substitutional Sc at the Σ5(210)[001] symmetric tilt grain boundary in fcc Cu, GB coverage of one Sc atom per 0.14 nm², uniaxial strain along the GB normal at 0 K with no lateral strain, 30-site bicrystal supercell, shortest dimension 3.6 Å, 12 Å between GBs, zero strain at the solute-free bicrystal length, positive in tension
functional: PBEsol
remark: not fully relaxed
normal stress under 21% tensile strain: 8.7 GPa